crystal, theory, result
film of rhombohedral antimony(0001) on cubic barium fluoride (111), r2SCAN+rVV10, closest atomic contact across the interface 3.45 Å; dipole potential step across the interface 0.262 eV
Pm-3m NiAl(111) on P4/mmm K2PdCl4(100), r2SCAN+rVV10, closest atomic contact across the interface 2.19 Å; dipole potential step across the interface 1.10 eV
"film of cubic LuMg(100) on cubic Sc₄C₃(100), lattice match 2", r2SCAN+rVV10, closest atomic contact across the interface 2.33 Å
film of orthorhombic nickel monosilicide (001) on orthorhombic zirconium(IV) nitride (101), r2SCAN+rVV10, closest atomic contact across the interface 1.72 Å; dipole potential step across the interface 1.34 eV